Q: What does BEEF-vdW give for a Sn-for-Ga substitution (5-fold site) in Ga2CuPtSr (Cmme) (1 in 12) (remark: doubtful: it includes the strain energy of another functional's geometry)?
A: The energy of substitution is 0.0 eV.

Q: What does GGA-PBEsol give for a K-for-Sr substitution in ZnRuSr2O6 (C2/m) (1 in 8) (remark: doubtful: two programs disagree under PBEsol)?
A: The energy of substitution is 3.8 eV.

Task: estimate the DFT-LDA result for a Fe-for-Cr substitution in Cr2La2C3 (C2/m) (1 in 8) (remark: doubtful: it includes the strain energy of another functional's geometry).
Answer: energy of substitution 0.2 eV

Q: What does HSE give for a Nb-for-Zr substitution in AgCoZr4 (P4/mcc) (1 in 16)?
A: The energy of substitution is 0.3 eV.

Task: estimate the r²SCAN result for Au substituting for Cu in PdCuF6 (R-3) (1 in 4) (remark: doubtful).
Answer: energy of substitution 3.0 eV

Q: What does GGA-PBEsol give for P substituting for N (next to 1 Hf and 5 Ti) in HfZr2Ti5N4 (Pmm2) (1 in 12)?
A: The energy of substitution is 2.3 eV.

Q: What does r2SCAN+D3(BJ)-ATM give for a Na-for-Zr substitution in ordered Hf0.5Zr0.5Zn (P4/mmm) (1 in 8) (remark: doubtful)?
A: The energy of substitution is 1.7 eV.

Q: What does PET-OMAD-S (machine-learned potential) give for a vanadium-for-W substitution (site 2 of 2) in ordered W0.75Mo0.25O3 (Pmm2) (1 in 6)?
A: The energy of substitution is 1.4 eV.

Task: estimate the HSE result for a Se-for-Cl substitution in BaH2O7Cl2 (C2/c) (1 in 4).
Answer: energy of substitution -1.7 eV

Task: estimate the r²SCAN result for a Mg-for-Mo substitution (site 1 of 2) in beta′-molybdenum(VI) oxide (P21/c) (1 in 8) (remark: doubtful).
Answer: energy of substitution 7.0 eV

Q: What does MACE-MPA-0 (machine-learned potential) give for a Ta-for-Te substitution in Ag2TeSe4 (Pbam) (1 in 4)?
A: The energy of substitution is -2.1 eV.

Q: What does r2SCAN+SOC give for a Hf-for-Ti substitution (8-fold site) in pentatitanium trisilicide (P63/mcm) (1 in 30)?
A: The energy of substitution is 0.7 eV.

Q: What does HSE give for a Cl-for-Se substitution (next to 1 Si and 1 Sn) in SnGe2SiSe8 (P2) (1 in 16)?
A: The energy of substitution is 0.0 eV.

Task: estimate the r²SCAN result for a Sb-for-Se substitution in Cd3MgSeTe3 (Amm2) (1 in 4).
Answer: energy of substitution 2.2 eV

Q: What does r2SCAN+rVV10 give for a Ni-for-Zn substitution in In7Zn (Fm-3m) (1 in 4) (remark: doubtful)?
A: The energy of substitution is 0.5 eV.

Q: What does HSE give for N substituting for O (site 3 of 3) in NaPb2O6I (P21/c) (1 in 24)?
A: The energy of substitution is 4.8 eV.

Q: What does r²SCAN give for a Pd-for-Sn substitution in chalcopyrite zinc tin phosphide (I-42d) (1 in 8) (remark: doubtful)?
A: The energy of substitution is 1.4 eV.

Task: estimate the r2SCAN+rVV10 result for Bi substituting for Sn (site 2 of 4) in Sn2S3Te (Pm) (1 in 8).
Answer: energy of substitution 0.9 eV

Q: What does r2SCAN-L give for a Br-for-S substitution in Sc4As2SeS (P2/m) (1 in 4) (remark: doubtful: it includes the strain energy of another functional's geometry)?
A: The energy of substitution is 1.8 eV.

Q: What does MACE-MPA-0 (machine-learned potential) give for a Ti-for-Bi substitution in InBiCu2Se4 (I-42m) (1 in 4)?
A: The energy of substitution is -1.8 eV.

Q: What does r²SCAN give for a Cd-for-Ti substitution in D019 trititanium aluminide (1 in 18)?
A: The energy of substitution is 0.8 eV.

Q: What does r²SCAN give for a Pt-for-Pd substitution in 1T-palladium diselenide (1 in 9) (remark: doubtful: it includes the strain energy of another functional's geometry)?
A: The energy of substitution is -0.4 eV.

Task: estimate the r²SCAN result for a Co-for-As substitution in Sc4Sb2AsTe (P2/m) (1 in 4).
Answer: energy of substitution 4.6 eV

Task: estimate the optB88-vdW result for a Te-for-S substitution in HgAgSBr (Pmma) (1 in 8) (remark: doubtful: it includes the strain energy of another functional's geometry).
Answer: energy of substitution 0.3 eV